Calculated properties

Q: What does DFT (PBEsol) give for Pt6GeTa (P4/mmm) (at 1.5 GPa)?
A: The cell parameter a is 3.927 Å, the length of lattice vector c is 7.883 Å, the crystal density is 19.45 g/cc, the mean nearest-neighbour distance is 2.758 Å and the average distance from the Ta site to its 12 nearest neighbors is 2.760 Å.

Task: estimate the rev-vdW-DF2 result for VTe4 (C2/c).
Answer: theoretical bandgap 0.0 eV